compound & space group & case & functional & calculated smallest direct gap [eV] \\
\hline
Mg$_2$CdZnO$_4$ & P3m1 & - & GW (G₀W₀@PBEsol) & 2.162 \\
Al4As3P & P-43m & - & PBE+D3(BJ) & 1.489 \\
LaYTa$_2$O$_8$ & P2 & - & GGA-PBE & 4.168 \\
In$_2$GaP$_3$ & Imm2 & +1.6% strain applied along the [010] axis & GGA-PBE & 0.819 \\